Hf₃Co₂Zn₃ (P31m, trigonal), iron-on-cobalt substitution (FeCo), 1 in 6 by HSE06 → substitution energy 1.1 eV
Ru₂CoNi₃Al₆ (P3m1, trigonal), neutral aluminum on the nickel site (AlNi) (site 1 of 3), 36-atom cell, from the pure elements by r2SCAN+rVV10 → defect formation energy 1.2 eV
calcium metagermanate wollastonite, selenium-on-oxygen substitution (SeO) (site 8 of 9), 1 in 18 by HISS → calculated widest gap near the Fermi level 5.591 eV, calculated gap between filled and empty levels 5.591 eV
TaPd9Zn2 (P4/mmm), neutral Zn vacancy, 48-atom cell, from the pure elements by r2SCAN → defect formation energy 2.6 eV
FeCo₂Ni₂ (R-3m, rhombohedral) by PBEsol → net moment 1.4 μB per atom
CaMo2O4 (Imma), Cr substituting for Mo, 1 in 8 by r2SCAN → substitution energy -1.5 eV
Li₂RaSiS₄ (I-42m, tetragonal), neutral sulfur on the silicon site (SSi), 32-atom cell, from the pure elements by PBEsol → defect formation energy 4.5 eV
Pt₅B₂ (C2/c, monoclinic) by LDA → density of states within about 0.4 eV of the Fermi level 0.376 states/eV per atom
Zr₃Ta₄C₇ (P1, triclinic), neutral tantalum vacancy (VTa) (site 3 of 4), 42-atom cell by r2SCAN → density of states within about 0.4 eV of the Fermi level 0.236 states/eV per atom
Na₅NpO₆ (C2/m, monoclinic), neutral oxygen vacancy (VO) (site 2 of 2), 36-atom cell by PBEsol → largest shift of a host atom 0.346 Å
LuVO4 (C2/c), Au substituting for Lu, 1 in 4 by HSE06 → substitution energy 12.1 eV
Ti₃Ir (Fm-3m, cubic) by PET-OMAD-S (machine-learned potential) → bulk modulus 162 GPa